First-principles data

| crystal | space group | theory | calculated E_gap [eV] |
|---|---|---|---|
| Cs2ScCl5 | No. 123 | HSE12s | 5.39 |